Simulation summary

When an oxygen vacancy (V_O) in rutile TiO2 (charge +1, spin 1/2, about Cs symmetry, nucleus: Ti with 6 O at 1.99 to 2.05 Å, with the most spin) is calculated with r²SCAN on HSE06 geometries (remark: not checked against measurements; the defect's images may have set the spin's place; its structure isn't quite that of the measured centre), the ⁴⁷Ti QCC is 19.9 MHz.